DFT results

We ran r²SCAN on tetragonal Ag4SeS (P4mm) and found that its modulus of rigidity is 9.7 GPa, its tensile modulus is 25.7 GPa, its Poisson's ratio σ is 0.33, its mass per unit volume is 6.38 g/cm³, its incompressibility K is 22.3 GPa and its AU is 8.2. As measured, Ag4SeS (aguilarite, P21/c) has a density of 7.586 g/cm³ (298 K).